r2SCAN+rVV10 gives perovskite BaTiO3 with 7 Ca for Ba in 8 formula units (one quasi-random cell, stress-free, space group Pm, pseudocubic axes a ≤ b ≤ c) (remark: not checked against measurements; the perovskite cell's tilts and polarity may come from its cation order) a maximum deviation from 90° of the angles between lattice vectors of 0.2 deg.